Simulation summary

With GGA-PBE, we obtain for TiZr₂NbSi₄ in Pmm2, no. 25 a DOS near E_F (about ±0.2 eV) of 0.573 states/eV per atom.
Calculations on RuCu₂Co₂ in I4/mmm, no. 139 with GGA-PBEsol yield a DOS near E_F (about ±0.2 eV) of 0.993 states/eV per atom, a spin polarization near E_F of -33.83 % and a largest local magnetic moment (spin contribution) of 1.522 μ_B.
With RPBE, we obtain for Mn₂PtNi in P4/mmm, no. 123 (remark: not the ground state; doubtful: it relaxed to a cell whose proportions differ from the given one's by over 8%) a DOS near E_F (about ±0.2 eV) of 0.427 states/eV per atom, a mean Fermi velocity ⟨v_F⟩ of 5.643 10⁵ m/s, a spin polarization near E_F of -14.44 %, a polycrystalline shear modulus in the Voigt-Reuss-Hill approximation of 63.51 GPa, a Young's modulus E in the Hill approximation of 166.4 GPa and a C11 of 229.2 GPa.
Calculations on omega-phase zirconium with rev-vdW-DF2 yield a DOS near E_F (about ±0.2 eV) of 1.041 states/eV per atom and a mean Fermi velocity ⟨v_F⟩ of 3.211 10⁵ m/s.